First-principles data

Formula & Space group & Case & Functional & Result \\
\hline
ZnSi2B12 & Pnma & temperature: 300, grain: 20 & Boltzmann equation in PET-MAD, on a structure that the potential relaxed and DFT didn't & relative weight of the Wigner coherence term in κ$_{lat}$ at room temperature (BTE with an ML interatomic potential) 13.84 %; relative contribution of four-phonon processes to the scattering of heat-carrying modes at room temperature, from the Boltzmann transport equation with a machine-learned potential 5.9 %; phonon mean free path at 50% cumulative lattice thermal conductivity at room temperature (BTE, machine-learning potential) 6.7 nm; lattice thermal conductivity κ$_{a}$ at room temperature (Boltzmann transport, ML potential) 2.94 W/m-K; bb component of the lattice thermal conductivity tensor at room temperature (BTE with MLIP force constants) 5.50 W/m-K; c-axis lattice thermal conductivity at room temperature from the Boltzmann transport equation with a machine-learned potential 3.98 W/m-K \\
LaHSe & #194 & - & r2SCANh & calculated band-gap energy 3.09 eV \\